First-principles data

* wurtzite AlN, Ca_Al-Ge_Al associate, charge +1, spin 1/2, about C1 symmetry, nucleus: N with 4 Al at 1.86 to 1.91 Å, 2.78 Å from the atom with the most spin: r2SCAN on HSE06 geometries (remark: in a test radical the isotropic part was over 25% off the all-electron value) isotropic ¹⁴N hyperfine coupling a 4.96 MHz, axial ¹⁴N hyperfine coupling b (A∥ = a + 2b) 3.45 MHz
* GaAl3P4 (space group P-43m), B on Ga's site, an ordered alloy: DD-RSH-CAM distance from the B atom to its nearest neighbour, P (charge 0) 2.07 Å, displacement of the B atom from the lattice site (charge 0) 0.01 Å
* HfO2/SiO2 bilayer on (001)-oriented Si0.5Ge0.5 epitaxially strained to the Si lattice, Ge atom (bonded to 3 Si at 2.37 to 2.40 Å and 1 Ge at 2.40 Å; 6.1 Å from the defect's centre; 7.4 Å into the Si0.5Ge0.5 from the Si0.5Ge0.5/SiO2 interface at the channel's upper face) at interstitial H (charge -1; 7.2 Å into the Si0.5Ge0.5 from the Si0.5Ge0.5/SiO2 interface at the channel's upper face) in a stack: r2SCAN ΔSCF on HSE06 geometries (remark: atoms' shifts narrowly missed their lab check; one small model of the interface; the alloy is an ordered stand-in) core-level Ge 2p binding-energy shift (relative to the mean line inside the Si0.5Ge0.5 without the defect) -0.18 eV
* Mo3Si (space group Pm-3n, no. 223), interstitial rhenium (Re_i) diffusion: r2SCAN Bader charge of Re (in the lowest state) -0.86 e, magnetic moment of Re (in the lowest state) 0 μB, relaxation volume (in the lowest state) 25.3 Å³, shortest Re-Si distance (in the lowest state) 2.37 Å, shortest Re-Mo distance (in the lowest state) 2.64 Å
* SiHCl3/RhSi(011) (MnP-type, b < a < c setting, Si-terminated) with 7.6 Cl/nm² preadsorbed, 1.58 nm² cell: r2SCAN+rVV10//rev-vdW-DF2 (remark: the same calculation in rev-vdW-DF2 missed its lab check on clean surfaces; it binds differently on the clean surface) change in adsorption energy from the clean surface (positive if weaker) 0.21 eV
* vapor-phase ligand metathesis of CuI with SiH(CH3)3 giving CuH and SiI(CH3)3: ωB97X-D3(BJ) reaction entropy at 298 K and 1 bar -10.0 J/(mol K), zero-point contribution to the reaction enthalpy -8.5 kJ/mol
* SiHMe3 adsorbed on hydroxylated rutile SnO2(110), with 4.7 terminal OH and 4.7 bridging OH per nm², coverage 0.78 per nm², intact: RPBE-D3//r2SCAN+rVV10 (remark: not checked against measurements; depends on the slab's thickness; at best metastable, as a reacted form is lower in r2SCAN+rVV10) adsorption energy (negative if bound) -0.39 eV
* fluorinated ZnO(10-10) surface of wurtzite, 11.9 F per nm², Cl atom (bonded to 2 Zn of the surface) of reacted ZrCl4 (split into Cl3F2Zr (with F2 from the slab, on O and Zn) and Cl (on Zn)), coverage 0.75 per nm²: r2SCAN on r2SCAN+rVV10 geometries (remark: the surface is metastable, as it has a lower form; other products may be lower) Bader charge of Cl (ground state) -0.57 e, Bader charge of Cl (with the core hole, counting its charge) 0.07 e, adsorbate's gain of Bader electrons with the core hole (which overstates the charge transfer) 0.29
* a shorted capacitor of wurtzite Al0.67Sc0.33N (0001) between Ti-ended TiN(111) electrodes, 8 cation planes thick, ordered alloy with zigzag chains of the rarer cation, rock-salt TiN strained to fit the film, abrupt single-domain model, with Mo in place of the metal of the electrode's first plane at its top interface, polarized away from the top interface, planes counted from the interface that the polarization points away from: r2SCAN+rVV10 (remark: not checked against measurements; the electrode is strained by up to 5.6%; an electrode reconstructed) mean cation Bader charge in cation plane 7 2.22 e, mean cation Bader charge in cation plane 8 1.72 e
* As2Se3 in the amorphous state, reaction As-Se + NH3 → As-NH2 + H-Se of one molecule with one As-Se bond, lowest found in a search over such bonds: r2SCAN on r2SCAN+rVV10 geometries (remark: barely checked against measurements; a learned potential made the glass; probably about 0.2 eV too low, to judge by coupled cluster on molecules) transition-state energy (relative to the free gas and the empty glass) 0.94 eV
* amorphous CaMgSi2O6, reaction Si-O + HF → Si-F + H-O of one molecule with one Si-O bond, at one 1.67 Å bond picked as typical, with the attacked Si bonded to 4 O, and the leaving O to 2 Si and 1 Ca at angles of 88° and 111° to the bond: r2SCAN on r2SCAN+rVV10 geometries (remark: the same calculation in r2SCAN+rVV10 missed its lab check on reaction energies; a learned potential made the glass; other bonds change too; the search is unsure in glasses with a metal) reaction energy (from the free gas and the empty glass, negative if favourable) -0.17 eV
* Zn(C2H5)2 adsorbed on Ru(0001) precovered with 3.1 Me-amd per nm², 1.59 nm² cell, Me-amd: N,N'-dimethylacetamidinate: rev-vdW-DF2 net Bader charge on the adsorbate -0.26 e, work function change on adsorption 0.27 eV, highest harmonic wavenumber of the adsorbate 3018 cm-1
* bare RuAl(110) surface, ordered monolayer of the thiol C6H6S (R-SH → RS* + ½ H2, R = phenyl): optB88-vdW on rev-vdW-DF2 geometries (remark: not checked against measurements; r2SCAN+rVV10's magnetism here may be an artefact; a small difference, which magnifies errors; at one density or more, a ring has leant over, and binds through its carbons) reaction energy per added molecule (on going from 3.19 to 3.99 per nm², negative if favourable) -1.1 eV
* o-Hf0.5Zr0.5O2(100) on a-SiO2, O vacancy with added 2 H (charge +4; 0.7 Å into the amorphous SiO2 from the interface; nearest its centre are O at 1.1 Å, Si at 1.5 Å and O at 1.6 Å) in a stack: PBEsol on HSE06 geometries (remark: atoms' shifts narrowly missed their lab check; one small model of the interface; the alloy is an ordered stand-in; the passivant doesn't stay bonded at the defect) initial-state O 1s binding-energy shift caused by the defect (one atom 3.9 Å from the defect's centre) 1.10 eV, initial-state O 1s binding-energy shift caused by the defect (one atom 4.0 Å from the defect's centre, the lower in value of 2 sorts there) 0.93 eV, initial-state O 1s binding-energy shift caused by the defect (one atom 4.0 Å from the defect's centre, the higher in value of 2 sorts there) 1.28 eV, initial-state O 1s binding-energy shift caused by the defect (one atom 4.4 Å from the defect's centre) 1.04 eV, initial-state O 1s binding-energy shift caused by the defect (one atom 4.5 Å from the defect's centre) 0.90 eV, initial-state O 1s binding-energy shift caused by the defect (one atom 4.7 Å from the defect's centre) 0.82 eV
* near-interface H interstitial in GeO2/Ge(001), 7.7 Å into the Ge from interface 2, bonded to 2 Ge at charge +1, bonded to 1 Ge at charge -1: HISS (remark: one site in one model; a metastable level in HSE06; the same calculation in HSE06 missed its lab check) transition level above valence band of Ge (+1/0) 0.66 eV
* amorphous Ga-Zn mixed oxide with a molar Ga-to-Zn ratio of 2:1, Ga atom (bonded to 4 O at 1.84 to 1.86 Å) (the lower in coupling of 2 such), defect-free, quenched sample 3: r2SCAN with semicore states (remark: such values missed their lab check; a learned potential made the glass) quadrupole coupling C_Q of ⁷¹Ga 6.3 MHz
* C2H4/NiAl(100) (Al-terminated): detailed balance with unit sticking on rev-vdW-DF2 (remark: this method missed its lab check on binding energies) log10 of the desorption rate constant in s⁻¹ (200 °C) -2.3, log10 of the desorption rate constant in s⁻¹ (300 °C) 0.9, log10 of the desorption rate constant in s⁻¹ (400 °C) 3.2
* interstitially incorporated Co in amorphous MgAl2O4, charge -1, Fermi level at mid-gap, mean over cells' lowest sites: r2SCAN+rVV10 on r2SCAN geometries (remark: not checked against measurements; a learned potential made the glass) solution energy (against bulk Co) 4.50 eV, solution energy (against a free Co atom) -0.39 eV
* S on O's site near the interface of amorphous HfO2 on monolayer MoS2, 1.4 Å into the amorphous HfO2 from interface 2, at a site bonded to 3 Hf: HISS (remark: one site in one model; one charge is only metastable; includes a wider rearrangement of the stack; the same calculation in HSE06 missed its lab check) transition level above valence band of monolayer MoS2 (+2/+1) 2.94 eV
* amorphous In-Ga-Zn oxide (In:Ga:Zn = 3:1:1), In atom (neighbours O at 2.04, 2.08, 2.15, 2.32 and 2.37 Å; nearest metal Zn at 3.09 Å; 2.16 Å from the defect) at an O vacancy (charge +2; the missing O was bonded to 4 In; nearest metals In at 2.2 Å, In at 2.4 Å, In at 2.5 Å, In at 2.8 Å and Zn at 3.3 Å): r2SCAN (remark: such values missed their lab check, which had only other elements; a learned potential made the glass; includes a lasting rearrangement of the glass) quadrupole coupling C_Q of ¹¹⁵In -311 MHz, field-gradient asymmetry η 0.64
* zircon (ZrSiO4), F_O-La_Zr associate, charge +1, spin 1/2, about C1 symmetry, nucleus: La with 7 O at 2.25 to 2.46 Å and 1 F at 2.41 Å, part of the defect, 4.87 Å from the atom with the most spin: DD-PBE0 on HSE06 geometries (remark: the defect's images may have set the spin's place) net spin on the atom (in its Voronoi cell) 0.003 electrons
* pre-reaction complex of the gas-phase protolysis SiCl2(OH)2 + H2O → SiCl(OH)3 + HCl, singlet: ωB97M-V//ωB97X-D3(BJ) (remark: not checked against measurements) enthalpy at 298 K relative to the separated reactants -30.1 kJ/mol
* gaseous Ti(NH2)3(NMe2), name: triamido(dimethylamido)titanium: CCSD(T)//ωB97X-D3(BJ) (remark: not checked against measurements) vertical ionization energy 8.26 eV, adiabatic ionization energy 7.29 eV, adiabatic electron affinity 0.13 eV, anion vertical detachment energy 0.69 eV
* Nb segregated to the coincidence interface between Ru(0001) and O-terminated alpha-quartz SiO2(0001), one solute atom per 0.82 nm², matched at 13:4 surface cells, rotated by 13.9°, SiO2 strained by -0.9% and -0.9%: PBEsol (remark: not checked against measurements; an idealized interface, with no sites tried inside the SiO2; may depend strongly on the coverage) segregation energy from a substitutional site in bulk Ru (negative if bound) (most stable site) -2.32 eV
* bulk SnF4 (space group I4/mmm), etch reaction SnF4(s) + 4 HBr(g) → SnBr4(g) + 4 HF(g): r2SCAN+rVV10 overall reaction energy per atom removed -0.03 eV
* fourth transition state in the aqueous cleavage of the Si-O bond of Si(OH)3-OSi(CH3)3 (a cluster model of a silylated oxide or low-k film) by HF with H3O⁺, 3 further explicit waters, etchant at 1 mol/L, its parts already together, associative path; at this point: Si-O breaks: ωB97M-V/SMD//B3LYP-D4 Si-O Wiberg bond order (bond to the leaving group) 0.13, intrinsic atomic orbital charge on the central Si 1.99 e, intrinsic atomic orbital charge on the leaving O -0.87 e
* zinc-blende SiGe (space group F-43m), interstitial Cr, an ordered alloy, charge +1, spin 5/2, about Td symmetry, nucleus: Si with 4 Ge at 2.40 Å, 4.62 Å from the atom with the most spin, mean of 12 alike: r2SCAN on HSE06 geometries (remark: the isotropic part lacks core polarization) isotropic ²⁹Si hyperfine coupling a -3.27 MHz, axial ²⁹Si hyperfine coupling b (A∥ = a + 2b) -0.19 MHz
* a-In–Ga–Zn–O with cation ratio In:Ga:Zn = 1:3:6, Ga atom (with a share of the trapped electrons; neighbours O at 1.88, 1.92 and 1.93 Å; nearest metal Zn at 2.51 Å; 1.66 Å from the defect) at an O vacancy holding one H (charge -1; as H on metal; the missing O was bonded to 1 In, 1 Ga and 2 Zn; nearest metals Zn at 1.5 Å, Ga at 1.7 Å, Zn at 2.0 Å, In at 2.6 Å and Ga at 3.5 Å): r2SCAN (remark: such values missed their lab check; a learned potential made the glass; metals trap two of the electrons, and in HSE06 such forms are almost never as stable as charge +1) quadrupole coupling C_Q of ⁷¹Ga -20.8 MHz, field-gradient asymmetry η 0.84
* phosphorus substituted on an Ni site at the coincidence interface of Pnma NiSi(010) with Ta-terminated TaN(0001) in the WC structure, one solute atom per 1.42 nm², matched at 5:19 surface cells, rotated by 7.4°, TaN strained by 3.5% and -3%: r2SCAN (remark: this method missed its lab check; an idealized interface, with no sites tried inside the TaN; the host has moments that may be an artifact; the conductor would break within itself first) Rice-Wang change in the work of separation per solute atom (negative if embrittling) (solute on the NiSi fracture surface) -1.55 eV, change in the work of separation per area (solute on the NiSi fracture surface) -0.17 J/m²
* the reaction cyclo[CH2CH2CH2CH2CH]* → cyclo[CH2CH2CH2CHCH]* + H* on Al/Cu-terminated θ-CuAl2(101): RPBE//rev-vdW-DF2 (remark: not checked against measurements) reaction energy (each species adsorbed separately) 0.40 eV
* In_i near the a-Al2O3/a-InGaZn4O7 interface, 4.6 Å into the amorphous Al2O3 from interface 1, bonded to 5 O at charge +3, bonded to 1 Al + 3 O at charge +1: HSE06 (remark: one site in one model) net spin moment (charge state +1) 0.00 μB, length of the In atom's shortest bond, to O (charge state +1) 2.132 Å, intrinsic atomic orbital (IAO) charge of the In atom (charge state +1) 0.69 e
* Ni3Si (space group Pm-3m), Hf on Ni's site: optB86b-vdW on r2SCAN geometries (remark: not checked against measurements) solution energy (against bulk Hf and bulk Ni) 0.59 eV